First-principles data

Compound & Symmetry & Theory & Hole mass (harmonic mean over directions) [m_e] \\
\hline
trigonal Ba3OTe2 & P-3m1 & r2SCAN meta-GGA & 0.487 \\